Calculated properties

When orthorhombic Hf<sub>2</sub>MoN<sub>2</sub>V [Amm2] is calculated with PBEsol, the DOS near E<sub>F</sub> (about ±0.2 eV) is 0.659 states/eV per atom. When trigonal As<sub>3</sub>Ga<sub>2</sub>In<sub>2</sub>Sb [P3m1] is calculated with HSE06, the DOS near E<sub>F</sub> (about ±0.2 eV) is 0.016 states/eV per atom, the G<sub>H</sub> is 33.34 GPa, the E<sub>Hill</sub> is 84.10 GPa, the C<sub>11</sub> is 105.7 GPa, the C<sub>12</sub> is 39.35 GPa and the C<sub>13</sub> is 27.87 GPa. We ran vdW-DF2 on LiY2Cu2 [P4/mbm] (remark: doubtful) and found that its DOS near E<sub>F</sub> (about ±0.2 eV) is 0.849 states/eV per atom. When orthorhombic GeSiTi [Amm2] is calculated with r²SCAN+SOC, the DOS near E<sub>F</sub> (about ±0.2 eV) is 0.249 states/eV per atom. When tetragonal Al<sub>4</sub>Ca<sub>2</sub>LiZn<sub>3</sub> [P-4m2] is calculated with rVV10+SOC (remark: doubtful), the DOS near E<sub>F</sub> (about ±0.2 eV) is 0.402 states/eV per atom. We ran HSE06 on cubic MnNi<sub>3</sub>S<sub>4</sub> [P-43m] and found that its DOS near E<sub>F</sub> (about ±0.2 eV) is 0.300 states/eV per atom. When cubic Mn<sub>2</sub>Pu [Fd-3m] is calculated with optB86b-vdW, the DOS near E<sub>F</sub> (about ±0.2 eV) is 2.834 states/eV per atom. We ran AM05 on hexagonal As<sub>2</sub>La<sub>2</sub>Pd [P6<sub>3</sub>/mmc] (1.5 GPa) and found that its DOS near E<sub>F</sub> (about ±0.2 eV) is 0.229 states/eV per atom. We ran r2SCAN on rhombohedral Hg<sub>2</sub>Mg<sub>4</sub>Pd [R-3m] and found that its DOS near E<sub>F</sub> (about ±0.2 eV) is 0.293 states/eV per atom, its G<sub>H</sub> is 24.36 GPa, its E<sub>Hill</sub> is 64.39 GPa, its C<sub>11</sub> is 105.2 GPa, its C<sub>12</sub> is 45.84 GPa and its C<sub>13</sub> is 31.67 GPa. When tetragonal AlRu<sub>2</sub>Y<sub>3</sub> [P4/mmm] is calculated with LDA, the DOS near E<sub>F</sub> (about ±0.2 eV) is 0.524 states/eV per atom. When orthorhombic Hf<sub>4</sub>MoTi [Amm2] (8 GPa) is calculated with OFR2, the DOS near E<sub>F</sub> (about ±0.2 eV) is 1.153 states/eV per atom. We ran HSE06 on orthorhombic vanadium monocarbide (VC) [Cmcm] and found that its DOS near E<sub>F</sub> (about ±0.2 eV) is 0.323 states/eV per atom and its average v<sub>F</sub> is 6.764 10⁵ m/s. When tetragonal Al<sub>6</sub>IrY [P4/mmm] is calculated with r2SCAN, the DOS near E<sub>F</sub> (about ±0.2 eV) is 0.328 states/eV per atom. We ran AM05 on orthorhombic Pt<sub>3</sub>V<sub>2</sub> [Immm] and found that its DOS near E<sub>F</sub> (about ±0.2 eV) is 0.835 states/eV per atom. We ran rev-vdW-DF2 on trigonal NbS<sub>5</sub>SeSn<sub>2</sub> [P3m1] (ε = -2.25% along [11-20], all other strain components zero) and found that its DOS near E<sub>F</sub> (about ±0.2 eV) is 0.265 states/eV per atom, its strain energy is 5.058 meV per atom and its σ (uniaxial, tension positive) is -3.217 GPa. When Ni2AuSn4 [R-3m] is calculated with r²SCAN+rVV10, the DOS near E<sub>F</sub> (about ±0.2 eV) is 0.345 states/eV per atom. We ran r2SCAN on orthorhombic Ga<sub>3</sub>Hf<sub>2</sub> [Cmcm] and found that its DOS near E<sub>F</sub> (about ±0.2 eV) is 0.329 states/eV per atom. When tetragonal F<sub>2</sub>OSb<sub>2</sub>Sr<sub>2</sub>Ti<sub>2</sub> [I4/mmm] (-1% equibiaxial strain in (001)) is calculated with optB88-vdW, the DOS near E<sub>F</sub> (about ±0.2 eV) is 0.419 states/eV per atom, the strain energy is 1.949 meV per atom and the average in-plane stress (tensile positive) is -1.596 GPa. We ran r²SCAN+rVV10 on trigonal MoS<sub>2</sub>SnTe<sub>2</sub> [P-3m1] (remark: doubtful: the cell's symmetry or starting geometry may have kept it from a lower structure) and found that its DOS near E<sub>F</sub> (about ±0.2 eV) is 0.566 states/eV per atom. We ran mBEEF on Fe2Pd3Ni3 [Pmmm] (-3% biaxial strain in the (001) plane) and found that its DOS near E<sub>F</sub> (about ±0.2 eV) is 0.585 states/eV per atom, its spin polarization near E<sub>F</sub> is -56.48 % and its largest on-site spin moment is 3.327 Bohr magnetons. When trigonal S<sub>3</sub>Sn<sub>2</sub>Te<sub>3</sub>Ti [P3m1] is calculated with mBEEF (remark: doubtful), the DOS near E<sub>F</sub> (about ±0.2 eV) is 0.313 states/eV per atom. We ran PBEsol on orthorhombic CoGe<sub>2</sub>Y [Cmcm] and found that its DOS near E<sub>F</sub> (about ±0.2 eV) is 0.487 states/eV per atom, its G<sub>H</sub> is 42.03 GPa, its E<sub>Hill</sub> is 112.5 GPa, its Poisson's ratio (Voigt–Reuss–Hill average) is 0.339, its polycrystalline P-wave velocity is 4.932 km/s and its v<sub>t</sub> (polycrystal) is 2.435 km/s. We ran AM05 on orthorhombic Cu<sub>5</sub>Pt [Cmmm] (5 GPa) and found that its DOS near E<sub>F</sub> (about ±0.2 eV) is 0.299 states/eV per atom. We ran BEEF-vdW on cubic PtTaW<sub>2</sub> [Fm-3m] and found that its DOS near E<sub>F</sub> (about ±0.2 eV) is 1.307 states/eV per atom and its average v<sub>F</sub> is 2.449 10⁵ m/s. When monoclinic Nb<sub>2</sub>PdSe<sub>6</sub> [C2/m] (+0.75% equibiaxial strain in (100)) is calculated with r²SCAN+D3(BJ), the DOS near E<sub>F</sub> (about ±0.2 eV) is 0.527 states/eV per atom, the strain energy is 0.491 meV per atom and the average in-plane stress (tensile positive) is 0.524 GPa. We ran PBEsol on cubic Mn<sub>4</sub>MoTi [F-43m] (remark: doubtful: the average over energy may be far from the value at the Fermi level itself, and can even change the other way) and found that its DOS near E<sub>F</sub> (about ±0.2 eV) is 1.600 states/eV per atom. We ran r2SCAN on ScPtAg2 [P4/mmm] and found that its DOS near E<sub>F</sub> (about ±0.2 eV) is 0.606 states/eV per atom, its average v<sub>F</sub> is 4.885 10⁵ m/s, its G<sub>H</sub> is 26.14 GPa, its E<sub>Hill</sub> is 73.26 GPa, its C<sub>11</sub> is 164.7 GPa and its C<sub>12</sub> is 134.2 GPa. When tetragonal HgPb<sub>3</sub>S<sub>4</sub> [P4/mmm] is calculated with vdW-DF3-opt2, the DOS near E<sub>F</sub> (about ±0.2 eV) is 0.089 states/eV per atom. We ran vdW-DF on InB4N2P3 [R3m] and found that its DOS near E<sub>F</sub> (about ±0.2 eV) is 0.118 states/eV per atom. When orthorhombic NSc<sub>4</sub> [Cmce] is calculated with r2SCAN, the DOS near E<sub>F</sub> (about ±0.2 eV) is 1.715 states/eV per atom. We ran LDA on trigonal As<sub>3</sub>Ga<sub>3</sub>InN [P3m1] and found that its DOS near E<sub>F</sub> (about ±0.2 eV) is 0.110 states/eV per atom. We ran TM on hexagonal CGaMnNb [P-6m2] and found that its DOS near E<sub>F</sub> (about ±0.2 eV) is 0.552 states/eV per atom, its spin polarization near E<sub>F</sub> is 3.62 % and its largest on-site spin moment is 1.358 Bohr magnetons.